{"formula": "ZrNi2In5", "sg": "I4/mmm, no. 139", "xc": "WC", "electronic DOS in a window of about ±0.2 eV centered on the Fermi energy [states/eV per atom]": 0.367}
{"formula": "Ta4TiCrFe2", "sg": "P4/mmm, no. 123", "xc": "DFT-LDA", "electronic DOS in a window of about ±0.2 eV centered on the Fermi energy [states/eV per atom]": 0.629, "spin polarization around the Fermi energy [%]": 6.41, "maximum spin magnetic moment on a single atom [Bohr magnetons]": 0.302, "orbital contribution to the magnetic moment of the most magnetic element [Bohr magnetons]": 0.014}
{"formula": "Sc4AuAg2Cd", "sg": "R-3m, no. 166", "case": "[0001] axis strained uniaxially by +2%", "xc": "r2SCAN meta-GGA", "electronic DOS in a window of about ±0.2 eV centered on the Fermi energy [states/eV per atom]": 0.728, "ΔE vs. the undeformed cell [meV/atom]": 3.385, "uniaxial tensile stress (negative in compression) [GPa]": 2.553}
{"formula": "In2B3N3P2", "sg": "I-4m2, no. 119", "xc": "MS-B86bl", "electronic DOS in a window of about ±0.2 eV centered on the Fermi energy [states/eV per atom]": 0.288}